DFT results

D019 Ni$_{3}$Sn, +1.6% biaxial (0001) strain at constant perpendicular cell length | optB88-vdW | electronic DOS in a window of about ±0.2 eV centered on the Fermi energy: 0.667 states/eV per atom | strain-induced change in total energy: 7.115 meV/atom | avg. in-plane stress (+ = tension): 5.362 GPa
Hf$_{2}$CrMn$_{3}$ [R-3m], uniaxially strained by +1.5% along [1-100] | r2SCAN+rVV10 (remark: doubtful) | electronic DOS in a window of about ±0.2 eV centered on the Fermi energy: 0.640 states/eV per atom | degree of spin polarisation around E$_{F}$: 1.08 % | largest on-site spin moment: 2.821 μB
Mg$_{3}$Ru$_{2}$Ag [P4/mmm] | HSE06 | electronic DOS in a window of about ±0.2 eV centered on the Fermi energy: 0.246 states/eV per atom | degree of spin polarisation around E$_{F}$: -1.52 % | largest on-site spin moment: 1.029 μB
Ta$_{2}$VMo [Fm-3m] | HSE06 | electronic DOS in a window of about ±0.2 eV centered on the Fermi energy: 1.034 states/eV per atom | average Fermi velocity: 6.044 10⁵ m/s
BaCuGa$_{2}$ [R-3m] | HSE12s | electronic DOS in a window of about ±0.2 eV centered on the Fermi energy: 0.596 states/eV per atom | average Fermi velocity: 5.153 10⁵ m/s
BaSrCu2Si2 [P-3m1] | r2SCAN+SOC | electronic DOS in a window of about ±0.2 eV centered on the Fermi energy: 0.654 states/eV per atom
RhPdAg$_{4}$ [Pmmm] | PBEsol | electronic DOS in a window of about ±0.2 eV centered on the Fermi energy: 0.555 states/eV per atom | degree of spin polarisation around E$_{F}$: -25.96 % | G$_{VRH}$: 49.31 GPa | VRH Young's modulus: 133.5 GPa | largest on-site spin moment: 0.534 μB | Hill-averaged Poisson ratio: 0.353
BaMg2In2 [I4/mmm], on the lattice of BaMg2Au2 | HSE12s | electronic DOS in a window of about ±0.2 eV centered on the Fermi energy: 0.551 states/eV per atom
NbNiCuIn [F-43m] | SCAN+rVV10 | electronic DOS in a window of about ±0.2 eV centered on the Fermi energy: 0.493 states/eV per atom | average Fermi velocity: 4.120 10⁵ m/s
Ti$_{2}$TaMo$_{3}$ [P4mm] | HSE06 | electronic DOS in a window of about ±0.2 eV centered on the Fermi energy: 0.853 states/eV per atom
Pd5ZnP [P4/mmm] | LDA | electronic DOS in a window of about ±0.2 eV centered on the Fermi energy: 0.377 states/eV per atom
TaNi3 [Pm-3n] | PBEsol | electronic DOS in a window of about ±0.2 eV centered on the Fermi energy: 0.901 states/eV per atom
SnCuGe [F-43m] | LDA (remark: doubtful) | electronic DOS in a window of about ±0.2 eV centered on the Fermi energy: 0.499 states/eV per atom | average Fermi velocity: 9.885 10⁵ m/s
CrAl$_{2}$ [P6/mmm] | LDA | electronic DOS in a window of about ±0.2 eV centered on the Fermi energy: 0.704 states/eV per atom | average Fermi velocity: 2.494 10⁵ m/s
AlZr$_{4}$InC$_{2}$ [P-6m2] | r2SCAN | electronic DOS in a window of about ±0.2 eV centered on the Fermi energy: 0.286 states/eV per atom
Ru$_{2}$PtAl$_{3}$ [Cmmm] | LDA+SOC | electronic DOS in a window of about ±0.2 eV centered on the Fermi energy: 0.279 states/eV per atom
HfIrPdIn [F-43m] | HSE12s+SOC | electronic DOS in a window of about ±0.2 eV centered on the Fermi energy: 0.460 states/eV per atom | average Fermi velocity: 5.960 10⁵ m/s
TiPd$_{3}$ [I4/mmm] | OFR2 | electronic DOS in a window of about ±0.2 eV centered on the Fermi energy: 0.504 states/eV per atom | average Fermi velocity: 3.623 10⁵ m/s
AgNi2In [P63/mmc], on the lattice of MgNi2In | LDA (remark: doubtful: the average over energy may be far from the value at the Fermi level itself, and can even change the other way) | electronic DOS in a window of about ±0.2 eV centered on the Fermi energy: 0.651 states/eV per atom
Nb2Ru2CN [Pm], on the lattice of Mo2Ru2CN | HSE06 | electronic DOS in a window of about ±0.2 eV centered on the Fermi energy: 0.454 states/eV per atom
ScSbTe [P4/nmm], using the ScSbSe cell parameters | WC | electronic DOS in a window of about ±0.2 eV centered on the Fermi energy: 0.388 states/eV per atom
V$_{3}$Fe [Pm-3n], -2.25% biaxial (001) strain at constant perpendicular cell length | PBEsol | electronic DOS in a window of about ±0.2 eV centered on the Fermi energy: 0.758 states/eV per atom | strain-induced change in total energy: 23.17 meV/atom | avg. in-plane stress (+ = tension): -14.48 GPa
CoSi [C2/m] | LAK | electronic DOS in a window of about ±0.2 eV centered on the Fermi energy: 0.381 states/eV per atom | average Fermi velocity: 2.291 10⁵ m/s
AgRu2 [P63/mmc] | optB88-vdW | electronic DOS in a window of about ±0.2 eV centered on the Fermi energy: 1.155 states/eV per atom
Y3Mg2Al [P4/mmm], on the lattice of Y3Ag2Al | HSE06 | electronic DOS in a window of about ±0.2 eV centered on the Fermi energy: 0.704 states/eV per atom
HfIr2Ga [I4/mmm] | vdW-DF | electronic DOS in a window of about ±0.2 eV centered on the Fermi energy: 0.224 states/eV per atom | average Fermi velocity: 8.814 10⁵ m/s
SnSi$_{6}$C [P3m1], at 10 GPa | r2SCAN | electronic DOS in a window of about ±0.2 eV centered on the Fermi energy: 0.167 states/eV per atom
Pt$_{2}$S$_{3}$Te [P3m1], biaxially strained by -1.5% in the (0001) plane | r2SCAN+D3(BJ) | electronic DOS in a window of about ±0.2 eV centered on the Fermi energy: 0.131 states/eV per atom | strain-induced change in total energy: 5.054 meV/atom | avg. in-plane stress (+ = tension): -2.652 GPa
Ti$_{3}$Mg$_{2}$ [R-3m], biaxially strained by -2.4% in the (0001) plane | r2SCAN+D3(BJ) | electronic DOS in a window of about ±0.2 eV centered on the Fermi energy: 0.953 states/eV per atom | degree of spin polarisation around E$_{F}$: -2.75 % | largest on-site spin moment: 1.005 μB | strain-induced change in total energy: 10.95 meV/atom | avg. in-plane stress (+ = tension): -4.084 GPa
Au6LiAg [Cmmm], +1.5% uniaxial strain along [010] | r2SCAN | electronic DOS in a window of about ±0.2 eV centered on the Fermi energy: 0.266 states/eV per atom | strain-induced change in total energy: 0.656 meV/atom | uniaxial stress (+ tensile, − compressive): 0.692 GPa
LuHCl [R-3m] | rev-vdW-DF2 | electronic DOS in a window of about ±0.2 eV centered on the Fermi energy: 0.147 states/eV per atom
TaW4N5 [Amm2] | OFR2 | electronic DOS in a window of about ±0.2 eV centered on the Fermi energy: 0.446 states/eV per atom